Computed values

## [Cu(C6H5O3)(H2O)4]+ in aqueous media, octahedral, doublet, ligand bound by 1 carbonyl O and 1 phenolic O; ligand, in any protonation state: maltolate
ωB97M-V/SMD//B3LYP-D4 with 12 explicit outer waters results
total intrinsic atomic orbital charge on the outer waters: 0.21 e

## unsupported 8-cation-layer (011) slab cleaved from ferroelectric o-Hf0.5Zr0.5O2 (Pca21), P along c, Hf and Zr ordered on alternate planes, adsorption of 1 × (F⁻ on the positive side, H⁺ on the negative side) per 37 Å²
one-shot HSE06 on r²SCAN+rVV10 orbitals and geometries results
remark: not checked against measurements; the bare film is only metastable
energy change from the bare film (per pair of charges put on the faces, taking up HF, negative if favorable): -3.187 eV

## TiO2 (anatase, 16 f.u.) with La on 1 of the Ti sites and Cl on 1 of the O sites, most stable configuration found, fully relaxed cell, P1 symmetry
PBEsol results
remark: not checked against measurements
lowest zone-center optical phonon (48-atom cell, no LO-TO splitting): 36 cm-1
highest zone-center optical phonon (48-atom cell, no LO-TO splitting): 928 cm-1

## Mg,W-codoped polar orthorhombic Hf0.5Zr0.5O2 (Pca2₁) with 6.25% Mg and 6.25% W on the cation sites, fully relaxed, single Hf14Zr14Mg2W2O64 SQS
r2SCAN results
remark: not checked against measurements
lattice constant a: 5.261 Å
lattice constant b: 5.028 Å
lattice constant c: 5.065 Å

## CO2 on O/Rh(211) at an O precoverage of 7.5 atoms/nm², supercell area of 1.07 nm²
rev-vdW-DF2 results
O-C bond length within the adsorbate: 1.17 Å

## perovskite-type SrHfO3 co-doped on the Sr sublattice with 1 La and 1 Li per 8 formula units, unstressed, most stable arrangement identified, Pm space group
r²SCAN+rVV10 results
remark: not checked against measurements
share of O in the valence band edge: 0.94
share of Hf in the conduction band edge: 0.80
share of Sr in the conduction band edge: 0.11
share of O in the conduction band edge: 0.06

## reaction Ni(CH2CHCH2)(Cp)* → Ni(Cp)* + CH2CHCH2* on Ni-terminated δ-Ni2Si(100) (axes b < a < c) precovered with 1.9 CH2CHCH2 per nm², supercell area of 1.05 nm²
harmonic transition-state theory on RPBE//rev-vdW-DF2 results
remark: the layer rearranges into a higher form than its reference, and a lower one may exist; an adsorbate's ring lies on the surface, and has nearly left its metal; no saddle was found on the path; may be too fast, as any rise to the separated fragments isn't counted; the reactant is unbound in this method, so this means little
log10 of the forward rate constant in s⁻¹ (200 °C): 10.7
log10 of the forward rate constant in s⁻¹ (300 °C): 11.4
log10 of the forward rate constant in s⁻¹ (400 °C): 11.9

## zinc-blende GaAs (space group F-43m), Sb on Ga's site, net spin 0 μB at charge +2 and 1 μB at charge +1
HSE06 results
remark: such values missed their lab check
relaxation energy (charge +2, from the geometry of charge +1): 0.18 eV
Huang Rhys factor (charge +2, from the geometry of charge +1): 9.0
effective phonon energy (charge +2, along the +2/+1 configuration coordinate): 19 meV
relaxation energy (charge +1, from the geometry of charge +2): 0.18 eV
Huang Rhys factor (charge +1, from the geometry of charge +2): 9.2
effective phonon energy (charge +1, along the +2/+1 configuration coordinate): 18 meV

## Al2Au (space group Fm-3m), Zn impurity, chemical potentials bounded by the elemental phases or spontaneous vacancy formation, competing compounds not considered
PBEsol on r²SCAN geometries results
remark: the same calculation in r2SCAN missed its lab check
equilibrium activation energy of diffusion by Al vacancies, from its most stable site (Au-rich): 2.19 eV
equilibrium activation energy of diffusion by Al vacancies, from its most stable site (Al-rich): 3.22 eV

## gas-phase ligand exchange Mo((CH3)3CN)2Cl2 + BH3 → MoH((CH3)3CN)2Cl + BH2Cl
PBE0-D3(BJ)//ωB97X-D3(BJ) results
remark: not checked against measurements
reaction enthalpy at 298 K: 25.3 kJ/mol

## H interstitial in amorphous In-Si-O (In:Si = 14:1), q = +1, hydroxyl site: O coordinated by In (2.17 Å), In (2.19 Å), In (2.32 Å), next O 1.83 Å away from H
r2SCAN results
remark: a learned potential made the glass; this method's wavenumbers just missed their lab check
harmonic O-H stretch wavenumber: 3158 cm-1
O-H bond length: 0.996 Å
Bader charge of H: 0.63 e

## splitting of the Ge-Ge bond by HF under aqueous conditions in the GeH2(GeH3)-GeH3 cluster representing germanium, direct mechanism with no adduct intermediate, 2 additional explicit waters, etchant concentration 1 mol/L
PBE0-D3(BJ)/SMD//B3LYP-D4 results
remark: this method missed its lab check
Gibbs energy of the reactant complex relative to the separated reactants (25 °C): 23.8 kJ/mol
Gibbs energy of the transition state relative to the separated reactants (Ge-F forms, Ge-Ge breaks and 3 H transfers, 25 °C): 171.3 kJ/mol
Gibbs energy of the product complex relative to the separated reactants (25 °C): 47.8 kJ/mol